DFT results

## a-SiO$_2$ slab with 4.1 surface OH per nm², reaction O-H* + HfCp2Cl2 → O-Hf(C5H5)2Cl* + HCl (HfCp2Cl2 = dichlorobis(cyclopentadienyl)hafnium) at a full inhibitor layer of (dimethylamino)trimethylsilane (bound by SiMe3(NMe2) + H* → SiC3H9* + C2H7N; 2.8 per nm²), less one molecule per cell,, 1.45 nm² periodic slab, gas held at 10 Pa
transition-state theory on ωB97M-V//r2SCAN+rVV10 results
remark: not checked against measurements; one patch of a glass that a learned potential made; the slab has a lower form; with estimated vibrations
base-10 logarithm of the per-site net rate in s⁻¹ at 150 °C, assuming no competing reactions: -8.6
base-10 logarithm of the per-site net rate in s⁻¹ at 250 °C, assuming no competing reactions: -7.3
base-10 logarithm of the per-site net rate in s⁻¹ at 350 °C, assuming no competing reactions: -6.4